With DFT-PBEsol, we obtain for the (100) face of orthorhombic Ta3WMo2 intermetallic in Cmmm, #65 (4.6 Å slab) a surface formation energy of 2.9 J m-2.
With hybrid DFT (HSE06), we obtain for cubic NiSb2 (nickel diantimonide) in Pa-3, #205 a near-Fermi-level density of states (DOS, window half-width ≈ 0.4 eV) of 0.254 states/eV per atom.
With DFT-PBEsol, we obtain for Ca2IrPtSn4 in Amm2 a bulk modulus B of 78 GPa.
With DFT (r2SCAN), we obtain for Ni_Co in tetragonal Ti2MnRh2CoAl2 in P-4m2, #115 (1 out of 4) (remark: doubtful: the average over energy may be far from the value at the Fermi level itself, and can even change the other way) a near-Fermi-level density of states (DOS, window half-width ≈ 0.4 eV) of 0.396 states/eV per atom.